TiGeC2 (P63mc) (+1.6% biaxial strain in the (0001) plane, other dimensions held) was studied in DFT (PBEsol), where its calculated VBM–CBM gap equals 1.1 eV.
monoclinic YSc₂AlN₄ (C2) ((100) in-plane biaxial strain of -0.75%) was studied in PET-MAD-S 1.6 (machine-learned potential), where its E_strain equals 1.776 meV per atom and its mean biaxial stress (tension positive) equals -3.408 GPa.
Li2F (P-3m1) was studied in PBE+SOC, where its mean density of states in a window of roughly ±0.2 eV centred on EF equals 0.135 states/eV per atom.
hexagonal TaMo₃S₈ (P6̄m2) was studied in rev-vdW-DF2, where its calculated VBM–CBM gap equals 0.0 eV.
Hf2Nb2CN3 (Pm) was studied in DFT (r2SCAN), where its mean density of states in a window of roughly ±0.2 eV centred on EF equals 0.251 states/eV per atom.
Within PBE+U, orthorhombic Ba₂Ni₃AgO₆ (Fmmm) is found to have a volume per atom of 15 Å^3/atom.
Within DFT (r2SCAN), cubic TaMnRuAl (F4̄3m) is found to have a net spin moment of 0.2 Bohr magnetons per atom.
Within DFT (PBE), tetragonal CuAlO₂ (P4mm) is found to have a mean density of states in a window of roughly ±0.2 eV centred on EF of 0.289 states/eV per atom and a mean Fermi speed of 1.735 10⁵ m/s.
monoclinic ordered Ta₀.₆Nb₀.₄C (C2/m) ((010) in-plane biaxial strain of +1.2%) was studied in PET-OMat-S (machine-learned potential), where its E_strain equals 5.492 meV per atom and its mean biaxial stress (tension positive) equals 6.508 GPa.
Within MACE-MPA-0 (machine-learned potential), ZnAuInO4 (R3m) is found to have a formation energy of -1.0 eV/atom.
BaLa3Sb3S (P-6m2) was studied in DFT (PBE), where its calculated VBM–CBM gap equals 0.6 eV.
SbP4TaO10 (Pc) was studied in r2SCAN+D3(BJ)-ATM (remark: doubtful), where its mh* (harmonic average over directions) equals 1.677 m_0.
Within DFT-LDA, SnBiSbTe4 (R3m) is found to have a volume per atom of 32 Å^3/atom.
tetragonal TaP₄ (P4/mmm) was studied in hybrid DFT (HSE06), where its calculated VBM–CBM gap equals 0.0 eV.
As measured, Si0.5Ge0.5 (alloy, amorphous) has an optical gap of 1.45 eV (film, hydrogenated a-Si,Ge:H, about 50 at.% Ge, glow discharge, Tauc plot). zinc-blende Si₀.₅Ge₀.₅ was studied in GLLB-SC, where its calculated VBM–CBM gap equals 1.0 eV.
orthorhombic ScVGe₄ (F222) was studied in WC (remark: doubtful: it includes the strain energy of another functional's geometry), where its formation energy equals -0.4 eV/atom.